According to transition-state theory on rev-vdW-DF2//r²SCAN+rVV10, the reaction HfCp(NMe2)3 → Hf(C5H5)(NMe2)2* + NMe2* (HfCp(NMe2)3 = (cyclopentadienyl)tris(dimethylamido)hafnium) on amorphous HfO2 slab terminated by 6.7 F per nm² (10 Pa gas pressure, 1.19 nm² cell) (remark: this method missed its lab check on sticking probabilities; a higher saddle may lie on the way; no saddle was found; one patch of a glass that a learned potential made; the slab has a lower form) has a log10(forward TOF / s⁻¹) at 250 °C, without the back reaction of 4.1.